Q: What does DFT-r2SCAN give for a neutral native S interstitial (Sᵢ) in trigonal Pt₃SeS₃Te₂ (space group P3m1, trigonal) (pure-element reservoirs, 36-atom supercell) (remark: doubtful: it includes the strain energy of another functional's geometry)?
A: The formation energy is 1.64 eV.